MoCl5 on the (321) surface of molybdenum precovered with 5.4 silicon atoms per nm², 1.11 nm² cell by optB88-vdW//rev-vdW-DF2 (remark: the same calculation in rev-vdW-DF2 missed its lab check on clean surfaces; an adsorbed state may be short-lived; it may split as it lands) -> binding energy to the surface (negative if bound) -4.17 eV
Ge(100)-(2×1), with one H on each dimer atom, etch step (*Ge)2(*GeH)Ge(OH) + HF(g) → (*Ge)(*GeH)GeF(OH) + *GeH (HF breaking the Ge-Ge back bond), 1.28 nm² cell by r2SCAN+rVV10 -> outward dipole moment of the cell at the TS relative to the unreacted surface -0.09 e Å, transition-state Hirshfeld charge of the reacting fluorine atom -0.15 e, transition-state Hirshfeld charge of the reacting hydrogen atom 0.05 e, change in the slab's outward dipole per simulation cell from the unreacted surface to the products before desorption -0.13 e Å